With PBEsol, we obtain for V4InAlC2 [P-6m2] a stiffness matrix element C33 of 311.9 GPa, a stiffness matrix element C44 of 134.9 GPa, a Hill-averaged Poisson ratio of 0.209, a longitudinal sound velocity v_l (polycrystalline) of 7.462 km/s, a transverse wave speed c_T in a polycrystalline solid of 4.527 km/s and a θ_D from the mean sound velocity of 644.5 K. Calculations on Li2HgPbO4 [I-42m] with PBEsol yield a stiffness matrix element C33 of 42.69 GPa, a stiffness matrix element C44 of 24.31 GPa, a Hill-averaged Poisson ratio of 0.358, a longitudinal sound velocity v_l (polycrystalline) of 3.146 km/s, a transverse wave speed c_T in a polycrystalline solid of 1.478 km/s and a θ_D from the mean sound velocity of 209.8 K. With HSE06, we obtain for Sc2Pd3Pt [R-3m] a stiffness matrix element C33 of 267.5 GPa, a stiffness matrix element C44 of 52.77 GPa, a Hill-averaged Poisson ratio of 0.340, a longitudinal sound velocity v_l (polycrystalline) of 4.870 km/s, a transverse wave speed c_T in a polycrystalline solid of 2.397 km/s and a θ_D from the mean sound velocity of 310.5 K. With PBEsol, we obtain for Hf2In2N [R-3m] a stiffness matrix element C33 of 229.5 GPa, a stiffness matrix element C44 of 47.86 GPa, a Hill-averaged Poisson ratio of 0.275, a longitudinal sound velocity v_l (polycrystalline) of 4.334 km/s, a transverse wave speed c_T in a polycrystalline solid of 2.417 km/s and a θ_D from the mean sound velocity of 304.3 K. With HSE06, we obtain for Sr4PBiO [I4mm] a stiffness matrix element C33 of 78.38 GPa, a stiffness matrix element C44 of 26.90 GPa, a Hill-averaged Poisson ratio of 0.224, a longitudinal sound velocity v_l (polycrystalline) of 4.104 km/s, a transverse wave speed c_T in a polycrystalline solid of 2.449 km/s and a θ_D from the mean sound velocity of 261.6 K. Calculations on Ta2V2WMn [P4mm] with PBEsol yield a stiffness matrix element C33 of 372.9 GPa, a stiffness matrix element C44 of 61.90 GPa, a Hill-averaged Poisson ratio of 0.354, a longitudinal sound velocity v_l (polycrystalline) of 5.016 km/s, a transverse wave speed c_T in a polycrystalline solid of 2.385 km/s and a θ_D from the mean sound velocity of 327.6 K. Calculations on RbScGeCl6 [P312] with BLYP yield a stiffness matrix element C33 of 12.65 GPa, a stiffness matrix element C44 of 5.25 GPa, a Hill-averaged Poisson ratio of 0.320, a longitudinal sound velocity v_l (polycrystalline) of 3.016 km/s, a transverse wave speed c_T in a polycrystalline solid of 1.551 km/s and a θ_D from the mean sound velocity of 159.5 K. With LC-ωPBE, we obtain for Cd3BeS3Te [R3m] a stiffness matrix element C33 of 120.5 GPa, a stiffness matrix element C44 of 23.30 GPa, a Hill-averaged Poisson ratio of 0.334, a longitudinal sound velocity v_l (polycrystalline) of 4.526 km/s, a transverse wave speed c_T in a polycrystalline solid of 2.259 km/s and a θ_D from the mean sound velocity of 263.5 K. With PBEsol, we obtain for Cd2HgZnTe4 [P-4m2] a stiffness matrix element C33 of 56.89 GPa, a stiffness matrix element C44 of 21.90 GPa, a Hill-averaged Poisson ratio of 0.337, a longitudinal sound velocity v_l (polycrystalline) of 3.198 km/s, a transverse wave speed c_T in a polycrystalline solid of 1.585 km/s and a θ_D from the mean sound velocity of 165.6 K. With PBEsol, we obtain for YRu2GeP [I4mm] a stiffness matrix element C33 of 256.9 GPa, a stiffness matrix element C44 of 82.14 GPa, a free-carrier plasma energy averaged over all directions of 4.655 eV, an ab-plane unscreened plasma frequency of 3.885 eV, a free-carrier plasma energy in the c direction of 5.901 eV and a ρ_0λ averaged over transport directions of 14.59 10⁻¹⁶ Ω m². Calculations on InSnTe3 [P-31m] with rVV10 yield a stiffness matrix element C33 of 29.15 GPa, a stiffness matrix element C44 of 4.59 GPa, a frequency of the highest optical mode at Γ in the computed cell of 186.5 cm⁻¹ and a Hill-averaged Poisson ratio of 0.329. With PBEsol, we obtain for Y2HfAs3 [P-3m1] a stiffness matrix element C33 of 158.4 GPa, a stiffness matrix element C44 of 86.33 GPa, a free-carrier plasma energy averaged over all directions of 3.927 eV, an ab-plane unscreened plasma frequency of 4.282 eV, a free-carrier plasma energy in the c direction of 3.098 eV and a ρ_0λ averaged over transport directions of 23.02 10⁻¹⁶ Ω m². Calculations on Nb2Pt [I4/mcm] with PBEsol yield a stiffness matrix element C33 of 455.0 GPa, a stiffness matrix element C44 of 97.26 GPa, a free-carrier plasma energy averaged over all directions of 3.530 eV, an ab-plane unscreened plasma frequency of 3.408 eV, a free-carrier plasma energy in the c direction of 3.761 eV and a ρ_0λ averaged over transport directions of 12.82 10⁻¹⁶ Ω m². With r2SCAN, we obtain for Mg4RhNi [I422] a stiffness matrix element C33 of 123.7 GPa, a stiffness matrix element C44 of 32.73 GPa, a Hill-averaged Poisson ratio of 0.295, a longitudinal sound velocity v_l (polycrystalline) of 5.246 km/s, a transverse wave speed c_T in a polycrystalline solid of 2.826 km/s and a θ_D from the mean sound velocity of 361.2 K. Calculations on VB3 [R-3m] with PBEsol yield a stiffness matrix element C33 of 262.6 GPa, a stiffness matrix element C44 of 220.9 GPa, a Hill-averaged Poisson ratio of 0.207, a longitudinal sound velocity v_l (polycrystalline) of 10.79 km/s, a transverse wave speed c_T in a polycrystalline solid of 6.561 km/s and a θ_D from the mean sound velocity of 1068 K. With PBEsol, we obtain for Ba2Mg3Ge [R-3m] a stiffness matrix element C33 of 53.03 GPa, a stiffness matrix element C44 of 19.66 GPa, a Hill-averaged Poisson ratio of 0.242, a longitudinal sound velocity v_l (polycrystalline) of 3.709 km/s, a transverse wave speed c_T in a polycrystalline solid of 2.163 km/s and a θ_D from the mean sound velocity of 233.1 K. Calculations on YIrCoSi2 [I-4m2] with HSE06 yield a stiffness matrix element C33 of 295.0 GPa, a stiffness matrix element C44 of 122.0 GPa, a Hill-averaged Poisson ratio of 0.223, a longitudinal sound velocity v_l (polycrystalline) of 6.224 km/s, a transverse wave speed c_T in a polycrystalline solid of 3.715 km/s and a θ_D from the mean sound velocity of 492.1 K. With optB88-vdW, we obtain for SrCuAg [P-6m2] a stiffness matrix element C33 of 49.03 GPa, a stiffness matrix element C44 of 22.20 GPa, a Hill-averaged Poisson ratio of 0.307, a longitudinal sound velocity v_l (polycrystalline) of 3.491 km/s, a transverse wave speed c_T in a polycrystalline solid of 1.841 km/s and a θ_D from the mean sound velocity of 210.1 K. With PBEsol, we obtain for La3O4At [P4/mmm] a stiffness matrix element C33 of 64.53 GPa, a stiffness matrix element C44 of 16.33 GPa, a Hill-averaged Poisson ratio of 0.274, a longitudinal sound velocity v_l (polycrystalline) of 3.777 km/s, a transverse wave speed c_T in a polycrystalline solid of 2.108 km/s and a θ_D from the mean sound velocity of 254.6 K. With HSE06, we obtain for TaAu5 [P4/mmm] a stiffness matrix element C33 of 199.0 GPa, a stiffness matrix element C44 of 59.04 GPa, a Hill-averaged Poisson ratio of 0.379, a longitudinal sound velocity v_l (polycrystalline) of 3.464 km/s, a transverse wave speed c_T in a polycrystalline solid of 1.530 km/s and a θ_D from the mean sound velocity of 198.1 K. Calculations on HfMo2C3 [P-3m1] with PBEsol yield a stiffness matrix element C33 of 479.2 GPa, a stiffness matrix element C44 of 164.5 GPa, a free-carrier plasma energy averaged over all directions of 4.873 eV, an ab-plane unscreened plasma frequency of 5.082 eV, a free-carrier plasma energy in the c direction of 4.424 eV and a ρ_0λ averaged over transport directions of 9.421 10⁻¹⁶ Ω m². Calculations on YHf2Al6 [P6/mmm] with HSE06 yield a stiffness matrix element C33 of 163.2 GPa, a stiffness matrix element C44 of 92.17 GPa, a Hill-averaged Poisson ratio of 0.206, a longitudinal sound velocity v_l (polycrystalline) of 5.829 km/s, a transverse wave speed c_T in a polycrystalline solid of 3.546 km/s and a θ_D from the mean sound velocity of 441.2 K. Calculations on TiWInC [P-6m2] with PBEsol yield a stiffness matrix element C33 of 300.9 GPa, a stiffness matrix element C44 of 105.6 GPa, a Hill-averaged Poisson ratio of 0.247, a longitudinal sound velocity v_l (polycrystalline) of 5.533 km/s, a transverse wave speed c_T in a polycrystalline solid of 3.205 km/s and a θ_D from the mean sound velocity of 436.0 K. With HSE06, we obtain for MgIr2ZnGa2 [P-3m1] a stiffness matrix element C33 of 236.7 GPa, a stiffness matrix element C44 of 41.63 GPa, a Hill-averaged Poisson ratio of 0.381, a longitudinal sound velocity v_l (polycrystalline) of 4.231 km/s, a transverse wave speed c_T in a polycrystalline solid of 1.857 km/s and a θ_D from the mean sound velocity of 256.2 K. Calculations on LaAuGa2Al4 [P4/mmm] with HSE06 yield a stiffness matrix element C33 of 157.6 GPa, a stiffness matrix element C44 of 63.92 GPa, a Hill-averaged Poisson ratio of 0.283, a longitudinal sound velocity v_l (polycrystalline) of 4.891 km/s, a transverse wave speed c_T in a polycrystalline solid of 2.692 km/s and a θ_D from the mean sound velocity of 332.1 K. Calculations on CaMgRh2N2 [P4/mmm] with PBEsol yield a stiffness matrix element C33 of 683.1 GPa, a stiffness matrix element C44 of 42.09 GPa, a Hill-averaged Poisson ratio of 0.326, a longitudinal sound velocity v_l (polycrystalline) of 5.812 km/s, a transverse wave speed c_T in a polycrystalline solid of 2.953 km/s and a θ_D from the mean sound velocity of 407.9 K. With PBEsol, we obtain for TiIrRuAl6 [P4mm] a stiffness matrix element C33 of 248.6 GPa, a stiffness matrix element C44 of 56.97 GPa, a Hill-averaged Poisson ratio of 0.301, a longitudinal sound velocity v_l (polycrystalline) of 6.027 km/s, a transverse wave speed c_T in a polycrystalline solid of 3.215 km/s and a θ_D from the mean sound velocity of 411.4 K. Calculations on Sc3Ru2Al [P4/mmm] with HSE06 yield a stiffness matrix element C33 of 179.2 GPa, a stiffness matrix element C44 of 66.97 GPa, a Hill-averaged Poisson ratio of 0.271, a longitudinal sound velocity v_l (polycrystalline) of 6.028 km/s, a transverse wave speed c_T in a polycrystalline solid of 3.380 km/s and a θ_D from the mean sound velocity of 432.6 K. With PBEsol, we obtain for CaPdO3 [P6_322] a stiffness matrix element C33 of 302.5 GPa, a stiffness matrix element C44 of 49.93 GPa, a Hill-averaged Poisson ratio of 0.310, a longitudinal sound velocity v_l (polycrystalline) of 5.902 km/s, a transverse wave speed c_T in a polycrystalline solid of 3.099 km/s and a θ_D from the mean sound velocity of 434.6 K. With rev-vdW-DF2, we obtain for AlSbSiSe [P3m1] a stiffness matrix element C33 of 23.29 GPa, a stiffness matrix element C44 of 7.56 GPa and a Hill-averaged Poisson ratio of 0.249. Calculations on SrPdP [I41md] with LDA yield a stiffness matrix element C33 of 178.8 GPa, a stiffness matrix element C44 of 41.63 GPa, a Hill-averaged Poisson ratio of 0.313, a longitudinal sound velocity v_l (polycrystalline) of 4.917 km/s, a transverse wave speed c_T in a polycrystalline solid of 2.566 km/s and a θ_D from the mean sound velocity of 311.5 K. With HSE06, we obtain for LaNiAl4Ge2 [R-3m] a stiffness matrix element C33 of 172.6 GPa, a stiffness matrix element C44 of 52.72 GPa, a Hill-averaged Poisson ratio of 0.234, a longitudinal sound velocity v_l (polycrystalline) of 5.902 km/s, a transverse wave speed c_T in a polycrystalline solid of 3.479 km/s and a θ_D from the mean sound velocity of 426.7 K.